r²SCAN+rVV10 predicts that a free-standing (101) film of 6 cation layers cut from tetragonal (P42/nmc) HfO2 (indexed on a 3.6 × 3.6 × 5.2 Å cell, 1×2 cell, bare, doped with 2 La for Hf and 1 O vacancy per 89 Å² cell, dopants in the outermost cation layer) (remark: not checked against measurements; the doped film is only metastable) has an average bond-vector change from doping in cation layer 1, counting from the doped side of 0.49 Å, an average bond-vector change from doping in cation layer 2, counting from the doped side of 0.30 Å, an average bond-vector change from doping in cation layer 3, counting from the doped side of 0.19 Å, an average bond-vector change from doping in cation layer 4, counting from the doped side of 0.15 Å, an average bond-vector change from doping in cation layer 5, counting from the doped side of 0.15 Å and an average bond-vector change from doping in cation layer 6, counting from the doped side of 0.15 Å.
binary-encounter-Bethe (BEB) theory on G0W0 levels//ωB97X-D3(BJ) gives gaseous BCl2(acac) (name: (acetylacetonato)dichloroborane) (remark: this method missed its lab check) a peak value of the total electron ionisation cross-section Q_ion of 23.6 Å².
DFT-r2SCAN predicts that a phosphorus-for-sulfur substitution in zinc-blende ZnS (charge -1) (remark: such values missed their lab check, which had only other elements) has an initial-state contribution to the Zn 2p XPS binding-energy shift from the pristine crystal, averaged over 4 atoms 2.3 Å from the defect centre of -0.73 eV and an initial-state contribution to the S 2p XPS binding-energy shift from the pristine crystal, averaged over 12 atoms 3.8 Å from the defect centre of -0.45 eV.
DFT-HSE06 predicts that a calcium-for-aluminum substitution adjacent to a zirconium-for-aluminum substitution in wurtzite aluminum nitride (charge +1, spin 1/2, about C1 symmetry, nucleus: N with 3 Al at 1.90 to 1.94 Å and 1 Ca at 2.19 Å, with the most spin) has a ¹⁴N isotropic hyperfine coupling constant of 24.7 MHz, a nitrogen-14 anisotropic hyperfine parameter (A∥ − a)/2 of 35.7 MHz, a quadrupolar coupling constant CQ for nitrogen-14 of 4.99 MHz, an electric field gradient asymmetry parameter of 0.02, a Voronoi atomic spin population ρ of 0.748 electrons and a Ns↑ − Ns↓ in the atom's PAW sphere of 0.018 electrons.
DD-r²SCAN predicts that a mercury-for-magnesium substitution in magnesium oxide in Fm-3m (net spin 1 μB at charge -1 and 0 μB at charge -2) has a double acceptor level (1−/2−) above Ev of 7.09 eV and a double acceptor level (1−/2−) below Ec of 1.54 eV.
LDA + Kubo-Greenwood on PBEsol geometries gives germanium atoms randomly occupying iridium lattice sites in iridium in Fm-3m (12.0 per 100 lattice sites, atoms at rest, averaged over directions) a residual resistivity ρ0 of 55.1 μΩ-cm and a residual resistivity per unit defect concentration of 4.6 μΩ cm per % of sites.
PBEsol ΔSCF on r²SCAN geometries gives a C atom (bonded to 6 Ti at 2.02 to 2.10 Å; 2.9 Å from the defect's centre; 2.0 Å into the electrode from the electrode's other outer plane) at interstitial H (4.1 Å into the electrode from the electrode's outer plane) in a stack of (001)-oriented monoclinic HfO2 between (001)-oriented Ti3AlC electrodes (remark: atoms' shifts narrowly missed their lab check; one small model of the interface; the stack's own moments are left out) a C 1s XPS peak position in binding energy (EF = 0, calibrated to one measured peak) of 282.40 eV, a ΔBE of C 1s (reference: mean line inside the electrode, defect absent) of 0.05 eV, an initial-state C 1s CLS vs. the mean electrode-interior line without the defect of 0.05 eV and a C 1s final-state shift vs. the mean peak position in the electrode interior in the absence of the defect of 0.00 eV.
LAK on r²SCAN geometries gives a Ga atom (neighbours O at 1.84, 2.00, 2.00 and 2.05 Å; H at 1.64 Å; nearest metal In at 3.29 Å; 1.64 Å from the defect) at an O vacancy with one H 3.3 Å away (charge -1; as H on metal; the missing O was bonded to 1 In and 2 Ga; the metals nearest to the vacant site are In at 1.5 Å, Ga at 1.7 Å, Ga at 2.7 Å, Ga at 3.5 Å and In at 3.7 Å) in non-crystalline In-Ga oxide of metal composition In:Ga = 1:1 (remark: such values missed their lab check; a learned potential made the glass; metals trap two of the electrons, and in HSE06 such forms are almost never as stable as charge +1) a ⁷¹Ga NMR quadrupolar coupling parameter C_Q of 13.3 MHz and a quadrupolar asymmetry parameter ηQ of 0.78.
DFT-HSE06 predicts that an interstitial molybdenum atom in zircon-type ZrSiO4 has a nearest-neighbour Mo–O distance, charge state +6 of 1.72 Å, a nearest-neighbour Mo–O distance, charge state +5 of 1.73 Å, a nearest-neighbour Mo–O distance, charge state +4 of 1.83 Å, a nearest-neighbour Mo–O distance, charge state +3 of 2.01 Å, a nearest-neighbour Mo–O distance, charge state +2 of 2.07 Å and a nearest-neighbour Mo–O distance, charge state +1 of 2.13 Å.
DFT-r2SCAN predicts that an added Ni atom in a-Si4O5N2 (charge +1, Fermi level at mid-gap, mean over cells' lowest sites) (remark: not checked against measurements; a learned potential made the glass) has a formation energy in the Ni-rich limit (bulk Ni reference) of 1.88 eV and a solution energy referenced to the isolated Ni atom of -2.71 eV.
r²SCAN+rVV10 on rev-vdW-DF2 geometries gives an ordered monolayer of the thiol C12H26S (R-SH → RS* + H*, R = dodecyl, H* on a surface anion) on bare β-Ga2O3(010) (2.91 molecules per nm², 2 per cell) (remark: not checked against measurements; the uncoated surface has a lower, rebuilt form) a ΔE_rxn per molecule (vs uncoated surface + gas, negative if favourable) of -3.44 eV.
rev-vdW-DF2 predicts that bond cleavage in SiBr2N(CH3)2* to yield N(CH3)2* and SiBr2* on the Si-terminated HfSi(210) slab (bulk cell with b < c < a) (remark: the barrier may be far too high, as the path may not begin at the reactant's lowest pose) has a length of the breaking N-Si bond in the transition state of 2.65 Å, a magnitude of the imaginary frequency at the transition state in the rigid-slab approximation of 147 cm^-1, a net charge on the adsorbate at the saddle point (Bader partitioning) of -1.04 e and a ZPE correction to Ea,fwd of -0.04 eV.